When the (100) C49 hafnium digermanide surface (7.6 Å thin film) is calculated with PBEsol, the surface energy is 1.78 J/m2. We ran r2SCAN on the (100) Y2Ag2Sn surface [P4/mbm] (15.2 Å thin film) and found that its density of states within about 0.2 eV of the Fermi level is 0.717 states/eV per atom. We ran PET-OMat-S (machine-learned potential) on the point defect P_N in MgZr3N [Pm-3m] (substitution level 1/8) and found that its substitution energy is 2.32 eV. When the neutral point defect Pb_Cd in Pb2CdSe3 [P-3m1] (pure-element reservoirs, 24-atom supercell) is calculated with HSE06, the defect formation energy is 0.15 eV. We ran r2SCAN+D3(BJ) on Zr4AuIn3 [P4/mmm] and found that its energy of formation is -0.49 eV/atom. When the neutral point defect V_Pt (8-fold site) in CaCu5-type SrPt5 (Sr-rich case, periodic cell with 36 atoms) is calculated with HSE06 (remark: doubtful: it includes the strain energy of another functional's geometry), the defect formation energy is 1.43 eV. We ran r2SCAN on BeCd3Te3Se [R3m] and found that its transverse speed of sound in a polycrystal is 1.825 km/s and its elastic Debye temperature is 195.8 K. When the (100) LaNiCuAl2 surface [P4/nmm] (6.3 Å thin film) is calculated with HSE06, the density of states within about 0.2 eV of the Fermi level is 0.627 states/eV per atom. We ran r2SCAN+rVV10 on the neutral point defect V_Se (site 3 of 5) in Hf3Sn2S5Se5 [P3m1] (45-atom supercell) (remark: doubtful: the moment doesn't fit the electron count, so bands are partly filled on this k-mesh) and found that its net spin moment of the cell is 1.813 μB and its largest spin moment on one atom is 0.263 μB. When CaMgSc2Zn4 [R-3m] is calculated with SevenNet-0 (machine-learned potential), the shear modulus (Hill average) is 19.80 GPa, the Young's modulus (Hill average) is 53.49 GPa, the elastic constant C11 is 95.82 GPa, the elastic constant C12 is 52.03 GPa, the elastic constant C13 is 45.84 GPa and the elastic constant C33 is 69.66 GPa. When the (010) CaPb4S5 surface [Immm] (8.8 Å thin film) is calculated with r2SCAN, the electron affinity is 3.09 eV. When the (100) surface of Ni3Ge [I4/mmm] (5.4 Å film) is calculated with HISS (remark: doubtful: it includes the strain energy of another functional's geometry), the surface energy is 2.05 J/m2.